Simulation summary

wurtzite AlN [P6_3mc, no. 186], complex of O substituting for N and Y substituting for Al, most favourable atomic arrangement for each defect charge by DD-r2SCAN (remark: not checked against measurements) -> lowest principal value of the elastic dipole tensor for q = -1, E_F = E_VBM (positive = expansive) 15.7 eV, intermediate principal value of the force dipole tensor (elastic dipole, positive for dilation of the crystal) in the -1 charge state, E_F at the valence band top 28.6 eV, largest elastic dipole eigenvalue at charge -1, Fermi energy at the valence-band maximum (positive if the lattice expands) 30.1 eV
cubic diamond (C), complex of a substitutional In dopant and a monovacancy, minimum-energy geometry along the jump path by DFT-PBEsol (remark: the same calculation in r2SCAN missed its lab check) -> lowest principal value of the elastic dipole tensor for q = +1, E_F = E_VBM (positive = expansive) 3.0 eV, intermediate principal value of the force dipole tensor (elastic dipole, positive for dilation of the crystal) in the +1 charge state, E_F at the valence band top 36.3 eV, largest elastic dipole eigenvalue at charge +1, Fermi energy at the valence-band maximum (positive if the lattice expands) 36.3 eV
hafnon (HfSiO4), Mg interstitial, minimum-energy geometry along the jump path by DFT (r2SCAN) (remark: not checked against measurements) -> lowest principal value of the elastic dipole tensor for q = +2, E_F = E_VBM (positive = expansive) 6.1 eV, intermediate principal value of the force dipole tensor (elastic dipole, positive for dilation of the crystal) in the +2 charge state, E_F at the valence band top 10.0 eV, largest elastic dipole eigenvalue at charge +2, Fermi energy at the valence-band maximum (positive if the lattice expands) 18.5 eV
wurtzite ZnO, B interstitial, minimum-energy geometry along the jump path by hybrid DFT (HSE06) (remark: not checked against measurements) -> lowest principal value of the elastic dipole tensor for q = +3, E_F = E_VBM (positive = expansive) 24.5 eV, intermediate principal value of the force dipole tensor (elastic dipole, positive for dilation of the crystal) in the +3 charge state, E_F at the valence band top 25.9 eV, largest elastic dipole eigenvalue at charge +3, Fermi energy at the valence-band maximum (positive if the lattice expands) 25.9 eV
α-Al2O3, Cr substituting for Al, most favourable atomic arrangement for each defect charge by DFT (r2SCAN) (remark: the supercell may bias an open shell's anisotropy; not checked against measurements) -> lowest principal value of the elastic dipole tensor for q = +1, E_F = E_VBM (positive = expansive) 0.7 eV, intermediate principal value of the force dipole tensor (elastic dipole, positive for dilation of the crystal) in the +1 charge state, E_F at the valence band top 0.7 eV, largest elastic dipole eigenvalue at charge +1, Fermi energy at the valence-band maximum (positive if the lattice expands) 8.6 eV
4H-SiC [P6_3mc, no. 186], Fe interstitial, most favourable atomic arrangement for each defect charge by DFT (r2SCAN) (remark: not checked against measurements) -> lowest principal value of the elastic dipole tensor for q = +1, E_F = E_VBM (positive = expansive) 8.6 eV, intermediate principal value of the force dipole tensor (elastic dipole, positive for dilation of the crystal) in the +1 charge state, E_F at the valence band top 15.8 eV, largest elastic dipole eigenvalue at charge +1, Fermi energy at the valence-band maximum (positive if the lattice expands) 15.8 eV
monoclinic ZrO2 [P21/c], Mg on Zr's site next to a vacancy of O, in its lowest form at each charge by DFT (r2SCAN) (remark: not checked against measurements) -> lowest principal value of the elastic dipole tensor for q = -2, E_F = E_VBM (positive = expansive) -5.0 eV, intermediate principal value of the force dipole tensor (elastic dipole, positive for dilation of the crystal) in the -2 charge state, E_F at the valence band top -2.4 eV, largest elastic dipole eigenvalue at charge -2, Fermi energy at the valence-band maximum (positive if the lattice expands) 6.1 eV
m-HfO2, B interstitial, most favourable atomic arrangement for each defect charge by hybrid DFT (HSE06) (remark: not checked against measurements) -> lowest principal value of the elastic dipole tensor for q = +3, E_F = E_VBM (positive = expansive) -2.6 eV, intermediate principal value of the force dipole tensor (elastic dipole, positive for dilation of the crystal) in the +3 charge state, E_F at the valence band top 15.5 eV, largest elastic dipole eigenvalue at charge +3, Fermi energy at the valence-band maximum (positive if the lattice expands) 18.8 eV
theta-TaN [P-6m2, no. 187], Y substituting for Ta by DFT (r2SCAN) (remark: a doubtful electronic state; not checked against measurements) -> lowest eigenvalue of the elastic dipole tensor (positive for lattice expansion) 10.5 eV, middle principal value of the elastic dipole tensor P_ij (positive = expands the crystal) 15.1 eV, maximum eigenvalue of the elastic dipole tensor P_ij (positive = expansive) 15.1 eV
α-quartz SiO2 [P3_221, no. 154], complex of As substituting for Si and F substituting for O, most favourable atomic arrangement for each defect charge by DD-r2SCAN (remark: not checked against measurements) -> P_min (q = 0), lowest principal value of the elastic dipole tensor P_ij (P > 0 for expansion) 2.2 eV, intermediate eigenvalue of the elastic dipole tensor in charge state 0 (positive for lattice expansion) 6.7 eV, elastic dipole tensor, max. principal value (q = 0, > 0 for expansion) 9.1 eV
diamond cubic Si [Fd-3m], Zn on Si's site next to interstitial Cu, in its lowest form at each charge by hybrid DFT (HSE06) (remark: the spin is unsure) -> lowest principal value of the elastic dipole tensor for q = +1, E_F = E_VBM (positive = expansive) 2.4 eV, intermediate principal value of the force dipole tensor (elastic dipole, positive for dilation of the crystal) in the +1 charge state, E_F at the valence band top 2.4 eV, largest elastic dipole eigenvalue at charge +1, Fermi energy at the valence-band maximum (positive if the lattice expands) 12.3 eV
zinc-blende GaAs [F-43m], F on As's site, in its lowest form at each charge by hybrid DFT (HSE06) -> lowest principal value of the elastic dipole tensor for q = +2, E_F = E_VBM (positive = expansive) -1.2 eV, intermediate principal value of the force dipole tensor (elastic dipole, positive for dilation of the crystal) in the +2 charge state, E_F at the valence band top 6.6 eV, largest elastic dipole eigenvalue at charge +2, Fermi energy at the valence-band maximum (positive if the lattice expands) 7.4 eV